DFT results

orthorhombic Al2Ag3Cu3 (Pmm2) / MACE-MPA-0 (machine-learned potential) / volume: 14.9 Å³ per atom
hexagonal CsBr (P63/mmc) / PET-OMAD-S+D3(BJ) (machine-learned potential) / volume: 43.1 Å³ per atom